Calculated properties

r2SCAN+rVV10 gives monoclinic BaSb2S4 (space group P21/c) an average QTAIM charge of Ba of 1.52 e, an average QTAIM charge of Sb of 1.25 e and an average QTAIM charge of S of -1.01 e. r²SCAN gives cubic MgIr2Al (space group Fm-3m) an average QTAIM charge of Mg of 1.63 e, an average QTAIM charge of Ir of -1.91 e and an average QTAIM charge of Al of 2.20 e. r²SCAN predicts that trigonal MgHfPd2Ga2 (space group P-3m1) has an average QTAIM charge of Mg of 1.61 e, an average QTAIM charge of Hf of 1.58 e, an average QTAIM charge of Pd of -1.36 e and an average QTAIM charge of Ga of -0.24 e. r2SCAN+rVV10 gives rhombohedral Na4Y3BiTe8 (space group R-3m) an average QTAIM charge of Na of 0.85 e, an average QTAIM charge of Y of 1.88 e, an average QTAIM charge of Bi of 0.91 e and an average QTAIM charge of Te of -1.25 e. r²SCAN predicts that tetragonal HfZr2Au (space group P4mm) has an average QTAIM charge of Hf of 0.47 e, an average QTAIM charge of Zr of 0.52 e and an average QTAIM charge of Au of -1.51 e. r²SCAN gives La2PtGa3 (space group Pmm2) an average QTAIM charge of La of 1.55 e, an average QTAIM charge of Pt of -1.49 e and an average QTAIM charge of Ga of -0.54 e. r2SCAN+rVV10 predicts that PbCPH6Br3 (space group Pm) has an average QTAIM charge of Pb of 1.20 e, an average QTAIM charge of C of -0.80 e, an average QTAIM charge of P of 2.68 e, an average QTAIM charge of H of -0.19 e and an average QTAIM charge of Br of -0.66 e. r2SCAN+U predicts that monoclinic Ca3V2Si4O14 (space group C2/c) has an average QTAIM charge of Ca of 1.65 e, an average QTAIM charge of V of 1.95 e, an average QTAIM charge of Si of 3.31 e and an average QTAIM charge of O of -1.58 e. r2SCAN+rVV10 gives monoclinic Ag3Sn2GeTe6 (space group C2/m) an average QTAIM charge of Ag of 0.20 e, an average QTAIM charge of Sn of 0.76 e, an average QTAIM charge of Ge of 0.44 e and an average QTAIM charge of Te of -0.43 e. r²SCAN predicts that tetragonal Ru5Al4Si (space group P4/mmm) has an average QTAIM charge of Ru of -1.83 e, an average QTAIM charge of Al of 2.08 e and an average QTAIM charge of Si of 0.79 e. r²SCAN gives rhombohedral CaNi2Ga (space group R-3m) an average QTAIM charge of Ca of 1.38 e, an average QTAIM charge of Ni of -0.62 e and an average QTAIM charge of Ga of -0.14 e. r²SCAN gives ZnSO4 (space group I-4) an average QTAIM charge of Zn of 1.45 e, an average QTAIM charge of S of 4.10 e and an average QTAIM charge of O of -1.39 e. r²SCAN predicts that Ca2RuCu3Ga4 (space group P-4m2) has an average QTAIM charge of Ca of 1.41 e, an average QTAIM charge of Ru of -0.70 e, an average QTAIM charge of Cu of -0.52 e and an average QTAIM charge of Ga of -0.13 e. r²SCAN predicts that monoclinic CoNi (space group C2) has an average QTAIM charge of Co of 0.12 e and an average QTAIM charge of Ni of -0.12 e. r2SCAN+U predicts that CrPO4·H2O (space group C2/c) has an average QTAIM charge of Cr of 1.97 e, an average QTAIM charge of H of 0.67 e, an average QTAIM charge of P of 3.89 e and an average QTAIM charge of O of -1.44 e. r2SCAN+rVV10 gives orthorhombic AuCOCl (space group Cmcm) an average QTAIM charge of Au of 0.39 e, an average QTAIM charge of C of 1.22 e, an average QTAIM charge of O of -1.13 e and an average QTAIM charge of Cl of -0.48 e.